Calculated properties

Formula & Space group & Case & Functional & Remark & Net moment [μB/atom] & observed \\
\hline
tetragonal Li2VSe2 & P-4m2 & P-4m2 order with 33% unlike pairs & DFT-PBE & - & 0.60 & - \\
α-VSO5 & - & spins alternating (100) planes & DFT-PBEsol & - & 0.00 & - \\
AuNi4In3 & P-6m2 & at 5 GPa & DFT-r2SCAN & - & 0.29 & - \\
Ba2RuNbO6 & P4/mmm & +3% biaxial strain in the (001) plane, other dimensions held & DFT-r2SCAN & - & 0.14 & - \\
trigonal BaSr2Mn3O9 & P-3m1 & - & DFT-PBEsol & not the ground state & 0.60 & - \\
CoCl2 (cobalt dichloride) & - & atomically thin sheet, +2% uniaxial strain along a shortest lattice vector & WC & - & 1.00 & - \\
cubic BaSrFeBiO6 & F-43m & - & DFT-r2SCAN & - & 0.30 & - \\
trigonal VRuSi & P31m & on the lattice of WRuSi & DFT (LDA) & - & 0.11 & - \\
rhombohedral LiMg2Mn3O8 & R3m & at 10 GPa & DFT-PBEsol & - & 0.57 & - \\
fcc cobalt & - & - & DFT-r2SCAN & - & 1.85 & saturation moment per atom 1.75 μB (fcc) \\
orthorhombic ordered CrP0.5As0.5 & Pmn21 & +3% uniaxial strain along [010], other dimensions held & DFT-PBE & doubtful & 0.45 & - \\
trigonal CoMnTe2 & P-3m1 & - & DFT-PBEsol & - & 0.73 & - \\
orthorhombic CuPF4 & Cmmm & at 8 GPa & DFT-PBE & - & 0.02 & - \\
monoclinic Mn5SbO12 & C2/m & - & LDA+U & - & 0.89 & - \\
cubic Mn3GaP & Pm-3m & - & HSE03 & not the ground state & 2.27 & - \\
cubic VC (vanadium monocarbide) & Fm-3m & on the lattice of TaC & DFT-PBEsol & - & 0.00 & - \\